Simulation summary

With r2SCAN+rVV10, we obtain for a slab model of the monoclinic HfO2 (-111) surface (P21/c, free-standing, 3 cation layers) (uncapped, lattice free to relax in plane, pre-relaxation areas) (remark: not checked against measurements) a lower principal in-plane strain from the bulk's lattice (positive if tensile) of -2.27 %, a higher principal in-plane strain from the bulk's lattice (positive if tensile) of -0.57 % and an energy gained by relaxing the in-plane lattice of 23.3 meV per cation.

With r2SCAN+rVV10, we obtain for a free-standing (010) film of 2 cation layers cut from polar orthorhombic (Pca21) ZrO2 (polar axis c, in-plane lattice relaxed, with areas as cut, bare) (remark: not checked against measurements; the film left that phase as it relaxed, and what it became depends on the search) a lower principal in-plane strain from the bulk's lattice (positive if tensile) of -10.31 %, a higher principal in-plane strain from the bulk's lattice (positive if tensile) of 7.83 % and an energy gained by relaxing the in-plane lattice of 483.0 meV per cation.

Calculations on a free-standing (001) film of 6 cation layers cut from tetragonal (P42/nmc) Hf0.5Zr0.5O2 (indexed on a 3.6 × 3.6 × 5.2 Å cell, Hf and Zr in alternate planes, in-plane lattice relaxed, with areas as cut, bare) with r2SCAN+rVV10 (remark: not checked against measurements; the film left that phase as it relaxed, and what it became depends on the search) yield a lower principal in-plane strain from the bulk's lattice (positive if tensile) of -6.22 %, a higher principal in-plane strain from the bulk's lattice (positive if tensile) of 7.20 % and an energy gained by relaxing the in-plane lattice of 126.9 meV per cation.